compound	system	method	remark	result
amorphous In-Ga-Zn oxide (In:Ga:Zn = 1:4:1)	In atom (neighbours O at 2.06, 2.12 and 2.28 Å; nearest metal Ga at 2.80 Å; 1.72 Å from the defect) at an O vacancy with one H 3.0 Å away (charge 0; as a hydroxyl; the missing O was bonded to 1 In and 2 Ga; the metals nearest to the vacant site are Ga at 1.4 Å, In at 1.7 Å, Ga at 1.7 Å, Ga at 3.3 Å and Ga at 3.4 Å)	HSE06 on r²SCAN geometries	not checked against measurements; a learned potential made the glass; it may ionize in a larger cell; this method's Ga and In couplings were 30 to 70% too small in two measured radicals; the isotropic part lacks core polarization	A_iso(¹¹⁵In) 4068 MHz; A_min(¹¹⁵In) (hyperfine principal value of smallest magnitude) 4025 MHz; intermediate-magnitude principal value of the ¹¹⁵In hyperfine tensor 4029 MHz; principal value of A(¹¹⁵In) with the largest magnitude 4151 MHz
reaction AlH(N(CH3)2)2* → AlH(N(CH3)2)* + N(CH3)2* on Al-terminated D023-ZrAl3(110)	-	r²SCAN+rVV10//rev-vdW-DF2	this method puts whole depositions too far uphill	ΔE_rxn (species adsorbed separately) -0.04 eV
amorphous Ga-Zn oxide (Ga:Zn = 5:1)	O atom (bonded to 4 Ga at 1.90 to 2.25 Å), defect-free, quenched sample 5	LAK on r²SCAN geometries	such values missed their lab check; a learned potential made the glass; the sign means little, as η is near 1	electric quadrupole coupling constant C_Q of the O-17 nucleus -3.18 MHz
gaseous S(OH)(OiPr)	name: hydroxo(isopropoxo)sulfur	G0W0@ωB97X-D3(BJ)//ωB97X-D3(BJ)	-	binding energy of the occupied level numbered 1 from the HOMO, degenerate sets counted once 8.9 eV; binding energy of the occupied level numbered 2 from the HOMO, degenerate sets counted once 11.1 eV; binding energy of the occupied level numbered 3 from the HOMO, degenerate sets counted once 11.7 eV; binding energy of the occupied level numbered 4 from the HOMO, degenerate sets counted once 12.7 eV; binding energy of the occupied level numbered 5 from the HOMO, degenerate sets counted once 13.1 eV; binding energy of the occupied level numbered 6 from the HOMO, degenerate sets counted once 13.7 eV